First-principles data

| Crystal | Symmetry | Case | Method | Result |
|---|---|---|---|---|
| Ca$_{4}$SnPbO$_{8}$ | P2/m, No. 10 | - | GGA-PBE | electron effective mass m* 0.43 m_e |
| K2PtC2 | P-3m1 | (11-20) surface, 5.1 Å film | GGA-PBEsol | ionisation energy 1.36 eV |